Computed values

Within r²SCAN, In2Al6As6BiSb in Cm is found to have a ΔHf of -0.39 eV atom⁻¹.
Within PBEsol+D3(BJ), cubic Cs2NaLaBr6 is found to have a ΔHf of -2.25 eV atom⁻¹.
Within PBEsol, NaAg3ZrSe2S2 in Cmm2 is found to have a ΔHf of -0.73 eV atom⁻¹.
BeCdHg3S5 in P1 was studied in PBEsol, where its ΔHf equals -0.43 eV atom⁻¹.
Pd4Te in Fdd2 was studied in TM (remark: doubtful: it includes the strain energy of another functional's geometry), where its ΔHf equals -0.24 eV atom⁻¹.
Within r²SCAN, La7Bi3N2 in Cmmm is found to have a ΔHf of -1.14 eV atom⁻¹.
Within PBEsol, CaTaIr in P4/nmm is found to have a ΔHf of -0.38 eV atom⁻¹.
VAlO3 in P2_1/m was studied in r2SCAN+D3(BJ)-ATM (remark: not the ground state; doubtful: it includes the strain energy of another functional's geometry), where its ΔHf equals -2.87 eV atom⁻¹.
Within optB86b-vdW, WPt4 in I4/m (remark: doubtful: it includes the strain energy of another functional's geometry) is found to have a ΔHf of -0.28 eV atom⁻¹.
Within r²SCAN, ZrV2Ru3 in P4/mmm is found to have a ΔHf of -0.40 eV atom⁻¹.
ZrTiV4Ge4 in P4/m was studied in r²SCAN, where its ΔHf equals -0.40 eV atom⁻¹.
Within MACE-MPA-0 (machine-learned potential), Rh4Cu in I4/m is found to have a ΔHf of 0.03 eV atom⁻¹.